First-principles data

LiSr₂CuO₄ [P4/mmm] by N12 -> lowest zone-centre optic mode frequency (negative when imaginary) 111.5 cm⁻¹
Pb₂MgZnTe₄ [Pmmm] by SevenNet-0 (machine-learned potential) -> E_form -0.39 eV atom⁻¹